Task: estimate the DFT (r2SCAN) result for BMg₃N₃ (P6₃/mmc, hexagonal) (+1% biaxial strain parallel to (112̄0)).
Answer: strain-induced change in total energy 1.423 meV/atom and avg. in-plane stress (+ = tension) 2.005 GPa

Task: estimate the DFT (r2SCAN) result for AsMgPt (F4̄3m, cubic).
Answer: lattice constant a 6.060 angstrom, crystal density 8.785 g/cm^3 and ⟨d_NN⟩ 2.624 angstrom

Q: What does DFT (PBEsol) give for AlGaHgSe₃Te (P1, triclinic)?
A: The average electron effective mass is 0.13 mₑ.

Q: What does hybrid DFT (HSE06) give for Cl₅Na₂Sc (P4/mmm, tetragonal)?
A: The calculated energy gap is 4.67 eV.